With scalar-relativistic PBE0, we obtain for the isolated neutral O–Pb diatomic system (lowest electronic state found, relative to the separated-atom limit) (remark: not checked against measurements; lacks spin-orbit coupling, which matters here) an interaction energy (0.9 Å apart) of 126.0 eV, an interaction energy (1 Å apart) of 78.86 eV, an interaction energy (1.1 Å apart) of 48.23 eV, an interaction energy (1.2 Å apart) of 27.59 eV, an interaction energy (1.3 Å apart) of 14.33 eV and an interaction energy (1.4 Å apart) of 5.972 eV. With scalar-relativistic r2SCAN, we obtain for an isolated pair of neutral Fe and Mo atoms (lowest electronic state found, relative to the separate atoms) (remark: not checked against measurements) an interaction energy (2 Å apart) of -0.914 eV.